Simulation summary

formula, symmetry, case, functional, remark, defect formation energy [eV]
Al1 Co1 Hf1, P31m, "neutral antisite Hf on the Co sublattice (9-fold site), relative to the pure elements, supercell of 27 atoms", PBEsol, -, 3.10
SrSbAsO6, P312, "neutral As interstitial, 27-atom cell, from the pure elements", PBEsol, -, 4.31
CaY6Se8, Fm-3m, "neutral Ca vacancy, 60-atom cell, from the pure elements", HSE06, doubtful: it includes the strain energy of another functional's geometry, 1.93
La8GeSe4S3, R-3m, "neutral Se vacancy (site 1 of 2), 32-atom cell, from the pure elements", HSE06, doubtful: it includes the strain energy of another functional's geometry, 4.37
La3Pt2Si4, C2/m, "neutral La-on-Pt antisite, 27-atom cell, from the pure elements", rSCAN, doubtful: it includes the strain energy of another functional's geometry, 3.88
C3 Ge2 N3 Zr8, P-3m1, "neutral Ge vacancy, relative to the pure elements, supercell of 48 atoms", r²SCAN+SOC, -, 2.13
C3 Nb2 Zr2, R3m, "neutral Nb vacancy (3-fold site), relative to the pure elements, supercell of 28 atoms", r²SCAN, -, 3.49
Ba2 Cu1 Ge3, Fmmm, "neutral Ge vacancy (site 1 of 2), relative to the pure elements, supercell of 24 atoms", PBEsol, -, 1.97
YIrBi, P31m, "neutral Bi vacancy, 27-atom cell, from the pure elements", HSE06, doubtful: it includes the strain energy of another functional's geometry, 2.36
H2 I1 Li1 Se1, Pmma, "neutral Li vacancy, relative to the pure elements, supercell of 40 atoms", HSE06, doubtful: it includes the strain energy of another functional's geometry, 3.80
Al1 Ba1 F1 Ge1, P4/nmm, "neutral F vacancy, relative to the pure elements, supercell of 32 atoms", PBEsol, -, 5.29
ordered WS0.5Te1.5, Pmn2_1, "neutral antisite S on the W sublattice (next to 6 Te), relative to the pure elements, supercell of 24 atoms", HSE06, doubtful: it includes the strain energy of another functional's geometry, 2.78